Simulation summary

monoclinic RbVS2 (space group C2/c) | r²SCAN+rVV10 | principal component of the electric field gradient at the rubidium site 2.21 ×10²¹ V/m² | EFG asymmetry parameter η at the Rb site 0.31 | Rb quadrupolar coupling constant C_Q (absolute value) 7.13 MHz | highest Rb NQR frequency 3.62 MHz
SrPdAl9 (space group P63/mmc) | r2SCAN | principal component of the electric field gradient at the strontium site -1.72 ×10²¹ V/m² | EFG asymmetry parameter η at the Sr site 0.00 | Sr quadrupolar coupling constant C_Q (absolute value) 12.7 MHz | highest Sr NQR frequency 2.12 MHz | principal component of the electric field gradient at the palladium site -1.13 ×10²¹ V/m² | EFG asymmetry parameter η at the Pd site 0.00
monoclinic Ca8Sn2Bi (space group C2/m) | r2SCAN | principal component of the electric field gradient at the tin site 7.11 ×10²¹ V/m² | EFG asymmetry parameter η at the Sn site 0.40 | principal component of the electric field gradient at the bismuth site -25.7 ×10²¹ V/m² | EFG asymmetry parameter η at the Bi site 0.56 | Bi quadrupolar coupling constant C_Q (absolute value) 262 MHz | highest Bi NQR frequency 42.5 MHz
hexagonal ScZr2Zn6 (space group P6/mmm) | r2SCAN | principal component of the electric field gradient at the scandium site -2.82 ×10²¹ V/m² | EFG asymmetry parameter η at the Sc site 0.00 | Sc quadrupolar coupling constant C_Q (absolute value) 15.0 MHz | highest Sc NQR frequency 3.21 MHz | principal component of the electric field gradient at the zirconium site -11.4 ×10²¹ V/m² | EFG asymmetry parameter η at the Zr site 0.00
yaroshevskite (Cu9V4O18Cl2) | r²SCAN+U | principal component of the electric field gradient at the chlorine site 4.11 ×10²¹ V/m² | EFG asymmetry parameter η at the Cl site 0.96 | Cl quadrupolar coupling constant C_Q (absolute value) 8.12 MHz | highest Cl NQR frequency 4.64 MHz
monoclinic GaP2O6F (space group C2/c) | r2SCAN | principal component of the electric field gradient at the fluorine site 15.3 ×10²¹ V/m² | EFG asymmetry parameter η at the F site 0.05
cubic Fr2KCrCl6 (space group Fm-3m) | r²SCAN+U+rVV10 | principal component of the electric field gradient at the francium site 0.006 ×10²¹ V/m² | EFG asymmetry parameter η at the Fr site 0.00 | principal component of the electric field gradient at the potassium site 0.00 ×10²¹ V/m² | principal component of the electric field gradient at the chromium site 0.00 ×10²¹ V/m² | principal component of the electric field gradient at the chlorine site 11.5 ×10²¹ V/m² | EFG asymmetry parameter η at the Cl site 0.00
tetragonal HfRhCu2 (space group I4/mmm) | r2SCAN | principal component of the electric field gradient at the copper site -1.89 ×10²¹ V/m² | EFG asymmetry parameter η at the Cu site 0.00 | Cu quadrupolar coupling constant C_Q (absolute value) 10.0 MHz | highest Cu NQR frequency 5.02 MHz
orthorhombic Sr2YFe2AlO7 (space group Ima2) | r²SCAN+U | principal component of the electric field gradient at the iron site -9.35 ×10²¹ V/m² | EFG asymmetry parameter η at the Fe site 0.36 | principal component of the electric field gradient at the aluminum site -2.68 ×10²¹ V/m² | EFG asymmetry parameter η at the Al site 0.22 | Al quadrupolar coupling constant C_Q (absolute value) 9.50 MHz | highest Al NQR frequency 2.82 MHz
tetragonal Ca2RhPdN (space group P4/mmm) | r2SCAN | principal component of the electric field gradient at the nitrogen site -3.49 ×10²¹ V/m² | EFG asymmetry parameter η at the N site 0.00 | N quadrupolar coupling constant C_Q (absolute value) 1.73 MHz | highest N NQR frequency 1.29 MHz
InTe2 (space group C2/m) | r²SCAN+rVV10 | principal component of the electric field gradient at the indium site 5.69 ×10²¹ V/m² | EFG asymmetry parameter η at the In site 0.09 | In quadrupolar coupling constant C_Q (absolute value) 106 MHz | highest In NQR frequency 17.7 MHz
tetragonal Sc3Co2Ag (space group P4/mmm) | r2SCAN | principal component of the electric field gradient at the cobalt site 0.63 ×10²¹ V/m² | EFG asymmetry parameter η at the Co site 0.00 | Co quadrupolar coupling constant C_Q (absolute value) 6.43 MHz | highest Co NQR frequency 1.38 MHz | principal component of the electric field gradient at the silver site -6.80 ×10²¹ V/m² | EFG asymmetry parameter η at the Ag site 0.00
hexagonal Zr4C2PS (space group P-6m2) | r2SCAN | principal component of the electric field gradient at the carbon site 0.35 ×10²¹ V/m² | EFG asymmetry parameter η at the C site 0.00 | principal component of the electric field gradient at the phosphorus site -0.58 ×10²¹ V/m² | EFG asymmetry parameter η at the P site 0.00 | principal component of the electric field gradient at the sulfur site 2.23 ×10²¹ V/m² | EFG asymmetry parameter η at the S site 0.00
Ba2PrRuO6 (space group Fm-3m) | r2SCAN | principal component of the electric field gradient at the barium site 0.161 ×10²¹ V/m² | EFG asymmetry parameter η at the Ba site 0.00 | Ba quadrupolar coupling constant C_Q (absolute value) 0.918 MHz | highest Ba NQR frequency 0.459 MHz | principal component of the electric field gradient at the ruthenium site 0.029 ×10²¹ V/m² | EFG asymmetry parameter η at the Ru site 0.00
PaHf2Se6 (space group C2/m) | r²SCAN+rVV10 | principal component of the electric field gradient at the hafnium site -4.98 ×10²¹ V/m² | EFG asymmetry parameter η at the Hf site 0.41 | Hf quadrupolar coupling constant C_Q (absolute value) 406 MHz | highest Hf NQR frequency 85.5 MHz
monoclinic Rb2TaCl4F2 (space group C2/m) | r²SCAN+rVV10 | principal component of the electric field gradient at the rubidium site -0.48 ×10²¹ V/m² | EFG asymmetry parameter η at the Rb site 0.46 | Rb quadrupolar coupling constant C_Q (absolute value) 1.56 MHz | highest Rb NQR frequency 0.805 MHz | principal component of the electric field gradient at the tantalum site -15.9 ×10²¹ V/m² | EFG asymmetry parameter η at the Ta site 0.08
trigonal Cs2NaNiBr6 (space group P-3m1) | r²SCAN+U+rVV10 | principal component of the electric field gradient at the bromine site 32.5 ×10²¹ V/m² | EFG asymmetry parameter η at the Br site 0.06 | Br quadrupolar coupling constant C_Q (absolute value) 243 MHz | highest Br NQR frequency 122 MHz
tetragonal Li2SrOs2O7 (space group I4/mmm) | r2SCAN | principal component of the electric field gradient at the lithium site 0.25 ×10²¹ V/m² | EFG asymmetry parameter η at the Li site 0.01 | Li quadrupolar coupling constant C_Q (absolute value) 0.239 MHz | highest Li NQR frequency 0.119 MHz | principal component of the electric field gradient at the strontium site 0.49 ×10²¹ V/m² | EFG asymmetry parameter η at the Sr site 0.11
Hf2WAl (space group P4/mmm) | r2SCAN | principal component of the electric field gradient at the hafnium site 3.19 ×10²¹ V/m² | EFG asymmetry parameter η at the Hf site 0.00 | Hf quadrupolar coupling constant C_Q (absolute value) 260 MHz | highest Hf NQR frequency 55.7 MHz | principal component of the electric field gradient at the tungsten site 18.5 ×10²¹ V/m² | EFG asymmetry parameter η at the W site 0.00
ZnNiPdF6 (space group P-31c) | r²SCAN+U | principal component of the electric field gradient at the zinc site 1.38 ×10²¹ V/m² | EFG asymmetry parameter η at the Zn site 0.00 | Zn quadrupolar coupling constant C_Q (absolute value) 4.06 MHz | highest Zn NQR frequency 1.22 MHz | principal component of the electric field gradient at the nickel site -0.038 ×10²¹ V/m² | EFG asymmetry parameter η at the Ni site 0.00
monoclinic NaPbB5O9 (space group P2_1/c) | r2SCAN | principal component of the electric field gradient at the sodium site 0.99 ×10²¹ V/m² | EFG asymmetry parameter η at the Na site 0.68 | Na quadrupolar coupling constant C_Q (absolute value) 2.50 MHz | highest Na NQR frequency 1.34 MHz | principal component of the electric field gradient at the lead site -35.9 ×10²¹ V/m² | EFG asymmetry parameter η at the Pb site 0.54
MgZnPdF6 (space group P-31c) | r2SCAN | principal component of the electric field gradient at the magnesium site 0.47 ×10²¹ V/m² | EFG asymmetry parameter η at the Mg site 0.00 | Mg quadrupolar coupling constant C_Q (absolute value) 2.26 MHz | highest Mg NQR frequency 0.677 MHz | principal component of the electric field gradient at the zinc site 1.65 ×10²¹ V/m² | EFG asymmetry parameter η at the Zn site 0.00
orthorhombic LaYNiCu (space group Amm2) | r2SCAN | principal component of the electric field gradient at the lanthanum site -4.34 ×10²¹ V/m² | EFG asymmetry parameter η at the La site 0.01 | La quadrupolar coupling constant C_Q (absolute value) 21.6 MHz | highest La NQR frequency 4.63 MHz | principal component of the electric field gradient at the yttrium site 2.63 ×10²¹ V/m² | EFG asymmetry parameter η at the Y site 0.02
laurionite-type Pb(OH)Br | r2SCAN | principal component of the electric field gradient at the lead site 15.0 ×10²¹ V/m² | EFG asymmetry parameter η at the Pb site 0.83 | principal component of the electric field gradient at the oxygen site 10.4 ×10²¹ V/m² | EFG asymmetry parameter η at the O site 0.05 | O quadrupolar coupling constant C_Q (absolute value) 6.46 MHz | highest O NQR frequency 1.94 MHz